| Crystal | Symmetry | System | Theory | Remark | Result |
|---|---|---|---|---|---|
| ferroelectric orthorhombic hafnia | - | interstitial H atom (Hᵢ), charge -1, C1 symmetry, local vibrational mode: the 2nd highest of 3 | RPBE at r²SCAN's lattice | - | ω_harm (96-site cell, 1 k-point) 1334 1/cm |
| amorphous InGaZnO4 (cooled at 270 K/ps) | - | In atom (with a share of the trapped electrons; neighbours O at 2.12, 2.15, 2.26 and 2.54 Å; nearest metal Zn at 2.72 Å; 1.92 Å from the defect) at an O vacancy (charge 0; the missing O was bonded to 2 In and 1 Zn; nearest metals Zn at 1.7 Å, In at 1.9 Å, In at 2.4 Å, Zn at 2.9 Å and Zn at 3.1 Å) | r²SCAN ΔSCF | not checked against measurements; a learned potential made the glass | core-electron binding energy shift ΔCEBE of In 3d from the In mean in the defect-free film -0.45 eV |
| CH₂CH(ads) → CH₂(ads) + CH(ads) on C54-phase TiSi₂(111) with Si termination | - | - | optB88-vdW//rev-vdW-DF2 | not checked against measurements | reaction energy with each species adsorbed separately 0.25 eV |
| single gas-phase pair of neutral Al and Os atoms | - | lowest state found, positive when the dipole vector (− to +) points toward Os | scalar-relativistic r²SCAN | - | μ at 0.25 Å separation 0.61 D; μ at 0.3 Å separation -0.40 D; μ at 0.35 Å separation -1.01 D; μ at 0.4 Å separation 0.24 D; μ at 0.45 Å separation 0.35 D; μ at 0.5 Å separation 1.90 D |
| reaction Ni(CH2CHCH2)(Cp)* + O* → Ni(cyclo[CCHCHCHCH])(CH2CHCH2)* + OH* on Ni(111) | - | - | rev-vdW-DF2 | this method missed its lab check; a lower minimum lies just before the saddle | activation energy relative to the separately adsorbed reactants 1.06 eV |
| In-Ga-Zn oxide (amorphous, 1:4:1 metal atomic ratio) | - | In atom (neighbours O at 2.08, 2.10, 2.12, 2.18, 2.21 and 2.51 Å; nearest metal Ga at 2.80 Å; 2.24 Å from the defect) at an O vacancy (charge +1; the missing O was bonded to 1 In and 2 Ga; nearest metals Ga at 1.5 Å, Ga at 1.8 Å, In at 2.2 Å, Ga at 3.4 Å and In at 3.4 Å) | LAK on r²SCAN geometries | not checked against measurements; a learned potential made the glass; the isotropic part lacks core polarization; this form is never the stable one in HSE06 | A_iso(¹¹⁵In) -42.2 MHz; smallest-magnitude principal value of the ¹¹⁵In hyperfine tensor -41.0 MHz; ¹¹⁵In A-tensor principal value (middle by absolute value) -42.0 MHz; ¹¹⁵In hyperfine coupling tensor principal component (largest in magnitude) -43.5 MHz |
| O(2×2)/Ru(0001) surface with hcp-site O at 1/4 ML coverage | - | surface Ru atom (bonded to O and 9 Ru, and to N of the adsorbate; 1.1 Å below the adsorbate-free surface's top heavy atom; one of 2 alike) beside adsorbed atomic N, coverage = 0.99/nm2 | r²SCAN ΔSCF on r²SCAN+rVV10 geometries | - | Fermi-referenced Ru 3d5/2 XPS binding energy calibrated to a single measured peak 280.28 eV; Ru 3d5/2 core-level shift with respect to the substrate line 0.28 eV; Ru 3d5/2 XPS shift due to initial-state effects, measured from the substrate's own peak 0.35 eV; relaxation contribution to the Ru 3d5/2 chemical shift with respect to the substrate peak -0.07 eV |
| the reaction CH2C* → CH2* + C* on Co(0001) | - | - | r²SCAN+rVV10//rev-vdW-DF2 | not checked against measurements | reaction energy with each species adsorbed separately 1.05 eV |
| TiCl₃(PH₃)⁺ formation from gas-phase TiCl₄(PH₃) (e⁻ + TiCl₄(PH₃) → TiCl₃(PH₃)⁺ + Cl + 2e⁻) | - | - | B2GP-PLYP-D3(BJ)//ωB97X-D3(BJ) | not checked against measurements | thermodynamic threshold (T = 0 K) 10.70 eV |
| zinc-blende Ge₀.₅Si₀.₅ | - | Ca substitutional on Ge (CaGe), 1×10²⁰ cm⁻³ of off-center calcium in the -2 charge state, ordered host model, no scattering by free electrons or holes | r²SCAN + T-matrix and Boltzmann transport | this method missed its lab check on dopants that give free carriers; the real, disordered material conducts heat much less well; rough, as an atom is too loosely held to be harmonic | mean phonon-defect scattering rate at 0.5 THz (force-constant perturbation only) 0.10 ns⁻¹; mean phonon-defect scattering rate at 1 THz (force-constant perturbation only) 2.1 ns⁻¹; mean phonon-defect scattering rate at 1.5 THz (force-constant perturbation only) 190 ns⁻¹; mean phonon-defect scattering rate at 2 THz (force-constant perturbation only) 84 ns⁻¹; mean phonon-defect scattering rate at 3 THz (force-constant perturbation only) 160 ns⁻¹; mean phonon-defect scattering rate at 4 THz (force-constant perturbation only) 130 ns⁻¹ |
| a Si dangling bond (backed by three Si) near the interface of HfSiO4 on Si(001) | - | 0.6 Å into the Si from interface 1, the upper (001) face of Si against HfSiO4, total charge 0, reaction: Si• + HF → Si-F + H | LC-ωPBE | one path at one site in one model; the released atom ends up bonded, not free; more than one step, with one saddle converged; not checked against measurements | forward energy barrier 1.23 eV; reverse energy barrier 0.54 eV |
| N at the coincidence interface of Rh(111) with N-terminated wurtzite AlN(000-1) | - | 1 solute per 0.75 nm², 4:3 surface unit cell match, twist angle 30°, AlN strain -0.1% and -0.1% | r²SCAN | not checked against measurements; an idealized interface, with no sites tried inside the AlN | free surface segregation energy, bulk Rh interstitial site → Rh fracture surface (negative when surface-bound) -2.22 eV |
| substitutional C on the S sublattice next to an adjacent V_S in the same S sublayer of unsupported monolayer 2H-MoS₂ | - | - | rev-vdW-DF2 | not checked against measurements | binding energy of the complex (neutral defects, energy cost of separating the pair) -0.04 eV |
| the reaction BC* → B* + C* on Al/Ir-terminated IrAl(110) | - | - | harmonic transition-state theory on optB88-vdW//rev-vdW-DF2 | the same calculation in rev-vdW-DF2 missed its lab check on barriers | log10 of the rate constant of the forward reaction in s⁻¹ at 200 °C -0.7; log10 of the rate constant of the forward reaction in s⁻¹ at 300 °C 1.7; log10 of the rate constant of the forward reaction in s⁻¹ at 400 °C 3.5; log10 of the site-normalized backward rate constant in s⁻¹ at unit coverages, 300 °C 3.7 |
| Al | Fm-3m | free-standing 0.46 nm thick (111) film, 2 atomic layers, 300 K, current along [1-21] | PBEsol on rescaled r²SCAN geometries | not checked against measurements | conductance per unit width in the ballistic limit (Fermi energy shifted by -0.2 eV) 10.2 G₀/nm; conductance per unit width in the ballistic limit (Fermi energy shifted by -0.1 eV) 10.3 G₀/nm; conductance per unit width in the ballistic limit (Fermi energy shifted by +0.1 eV) 10.1 G₀/nm; conductance per unit width in the ballistic limit (Fermi energy shifted by +0.2 eV) 9.55 G₀/nm |
| single CO molecule on suspended single-layer h-BN containing a one-ring, six-atom vacancy with 6 singly H-terminated edge atoms | - | - | rev-vdW-DF2 on r²SCAN+rVV10 geometries | r2SCAN+rVV10 missed its lab check on the few such cases measured; partly strain, at r2SCAN+rVV10's lattice constant | energy of the penetration transition state with respect to the free gas 1.26 eV; barrier to pass through the sheet from its deepest physisorption well 1.37 eV |
| cation-codoped polar orthorhombic ZrO₂ containing Sr (3.12% of cation sites) and W (3.12% of cation sites) | - | unstressed, disorder represented by a single Zr₃₀SrWO₆₄ quasirandom cell | r²SCAN+rVV10 | - | mean Sr charge state from Bader partitioning, positive for electron loss 1.59 e; mean Zr charge state from Bader partitioning, positive for electron loss 2.69 e; mean W charge state from Bader partitioning, positive for electron loss 3.13 e; mean O charge state from Bader partitioning, positive for electron loss -1.33 e |
| (benzene)(1,3-cyclohexadiene)ruthenium adsorbed on amorphous Si2N2O with 1.7 NH2, 3.4 OH and 3.4 NH per nm² | - | not dissociated, surface concentration 0.85E14 cm-2 | r²SCAN+rVV10 | one small patch, and a learned potential made the glass; the surface is metastable, as it has a lower form | surface deformation energy 0.06 eV; distortion energy of the adsorbate, E_dist,ads 0.02 eV; interaction term of the adsorption energy, with adsorbate and surface in their deformed geometries -0.95 eV; change in nonlocal dispersion energy on adsorption -0.58 eV |
| gas-phase reaction CoCp2 + Si(OH)(NH2)3 → Co(OSi(NH2)3)Cp + CpH | - | second reactant: a molecular model of a silanol on nitride; surface modeled: silicon nitride | r²SCAN-D4//ωB97X-D3(BJ) | not checked against measurements; the saddle lies below the separated products; another of the model's groups binds in the highest saddle, which may lie too low; part of the path wasn't followed, so the barrier may be higher | enthalpic barrier at 298 K from infinitely separated reactants along the doublet reaction path 75.9 kJ mol⁻¹ |
| polar Pca2₁ phase of Hf₀.₅Zr₀.₅O₂ with 6.25 cat.% La and compensating vacancies on 1.56% of O sites | - | cell and ions relaxed to zero stress, single Hf₁₅Zr₁₅La₂O₆₃ SQS cell, single-domain state, 1 along the long axis, 3 along P measured from the fluorite phase | HSE | not checked against measurements | elastic constant C44 88 GPa; elastic constant C55 73 GPa; elastic constant C66 108 GPa |
| bare Cu(111) | - | C atom (bonded to 3 H and Sb; one of 3 alike) of intact adsorbed SbMe3, coverage 1.14 per nm² | PBEsol ΔSCF on r²SCAN+rVV10 geometries | not checked against measurements | core-level C 1s binding-energy shift (relative to C bonded to 3 H and Sb in gaseous SbMe3, after adding the adsorbate-free surface's work function) -0.68 eV |
| fcc Rh Σ3(112)[11̄0] symmetrical tilt grain boundary with Ti solute | - | 1 solute atom per 0.71 nm² | GGA-PBEsol | only its sign in r2SCAN was checked against measurements | Rice-Wang embrittlement energy per solute atom, signed negative for embrittlers and positive for cohesion enhancers, solute at its lowest-energy site on either fracture surface -0.33 eV |
| AlN | P63mc | ordered alloy with Y on 1 of 4 Al sites, wurtzite structure, neutral Al3YN4 cell of symmetry P3m1, Y fills whole (0001) planes, in tension along [0001], other stresses relaxed | RPBE | - | σ_true (tension, ε = 1%) 2.42 GPa; σ_true (tension, ε = 2.5%) 6.18 GPa; σ_true (tension, ε = 5%) 12.5 GPa; σ_true (tension, ε = 7.5%) 18.2 GPa; σ_true (tension, ε = 10%) 22.9 GPa; σ_true (tension, ε = 12.5%) 25.8 GPa |
| SiMe3(OMe) adsorbed on bare anatase TiO2(101) | - | not dissociated, surface concentration 0.86E14 cm-2 | r²SCAN+rVV10 | not checked against measurements | adsorption energy, defined as E(adsorbate/surface) − E(surface) − E(free adsorbate) -1.13 eV |
| amorphous In-Ga-Zn oxide (In:Ga:Zn = 1:2:1) | - | H atom (no metal; nearest O at 2.44 and 2.65 Å; H at 0.748 Å) at an O vacancy holding two H (charge +1; as H2; the missing O was bonded to 1 In, 1 Ga and 1 Zn; nearest metals Ga at 2.0 Å, Zn at 2.0 Å, In at 2.9 Å, Ga at 3.1 Å and Ga at 3.2 Å) | LAK on r²SCAN geometries | not checked against measurements; a learned potential made the glass; this form is never the stable one in HSE06 | ¹H a_iso 45.3 MHz; principal value of A(¹H) with the smallest magnitude 42.7 MHz; intermediate-magnitude principal value of the ¹H hyperfine tensor 44.5 MHz; ¹H hyperfine interaction along the principal axis of strongest coupling 48.7 MHz |
| polar Pca2₁ phase of HfO₂ with 3.12 cat.% Be and compensating vacancies on 1.56% of O sites | - | (001) film with εxx = εyy = -2% in the film plane, one quasirandom Hf₃₁BeO₆₃ supercell, monodomain, index 1 for the long axis, index 3 for the polarization direction relative to fluorite | r²SCAN+rVV10 | not checked against measurements | piezoelectric charge constant d33,f of a clamped film, perpendicular to the film plane -2.62 pm/V |
| Zr5Sb3Se | P63/mcm | r2SCAN structure | r²SCAN with spin–orbit coupling + Boltzmann transport with a constant mean free path | the same calculation in r2SCAN missed its lab check | initial slope dρ_H/dB of the ordinary Hall resistivity for B ∥ a at 295 K (negative if electron-like) -0.007 ×10⁻¹⁰ m³/C; normal Hall coefficient at 295 K in a weak magnetic field parallel to c (negative for n-type conduction) 6.65 ×10⁻¹⁰ m³/C; orientation-averaged normal Hall coefficient at 295 K (low field, negative for n-type conduction) 2.21 ×10⁻¹⁰ m³/C |
| (111) face of bare silver | - | ordered monolayer of the carboxylic acid C19H38O2 (R-COOH → RCOO* + ½ H2, R = octadecyl) | r²SCAN+rVV10 on rev-vdW-DF2 geometries | not checked against measurements; a small difference, which magnifies errors | incremental reaction energy per added molecule (3.97 → 4.63 nm⁻², negative if exothermic) -1.8 eV; incremental reaction energy per added molecule (4.63 → 5.56 nm⁻², negative if exothermic) -2.3 eV |
| amorphous Si₃N₄ with 4.3×10¹⁴ cm⁻² NH₂ and 4.3×10¹⁴ cm⁻² NH | - | reaction N-H* + PH2(tBu) → N-PH(tBu)* + H2 (PH2(tBu) = (tert-butyl)phosphine), surface cell area 1.16 nm² | r²SCAN+rVV10 | one patch of a glass that a learned potential made; the slab has a lower form | q_Bader of the reacting N atom at the transition state -1.72 e; q_Bader of the reacting P atom at the transition state 1.46 e |
| single Nb atom on suspended single-layer 1H-WSe₂ with one V_Se in the top face | - | as adsorbed, incident from above, supercell with 80 atoms in the sheet | HSE06+rVV10 on r²SCAN+rVV10 geometries | - | top filled electronic level, measured from the vacuum level on the side where the atom sits -4.71 eV; LUMO level, with the atom-side vacuum level as zero -3.40 eV |
| amorphous oxide of Ga and Zn in the atomic ratio 1:1 | - | O atom (bonded to 2 Ga and 2 Zn; 3.12 Å from the defect) at an O vacancy holding one H (charge -1; as H on metal; the missing O was bonded to 2 Ga and 2 Zn; nearest metals Ga at 1.3 Å, Zn at 1.8 Å, Zn at 2.1 Å, Zn at 3.2 Å and Zn at 3.4 Å) | LAK on r²SCAN geometries | such values missed their lab check; a learned potential made the glass; metals trap two of the electrons, and in HSE06 such forms are almost never as stable as charge +1 | C_Q(¹⁷O) -1.83 MHz |
| monoclinic P21/c ZrO₂ with uncompensated V_O on 1.56% of the O sites | - | lattice-matched to the (001) plane of the polar phase at +2% biaxial strain, in its own lowest-energy orientation, Zr₃₂O₆₃ supercell | r²SCAN+rVV10 | - | mean Zr charge state from Bader partitioning, positive for electron loss 2.64 e; mean O charge state from Bader partitioning, positive for electron loss -1.34 e |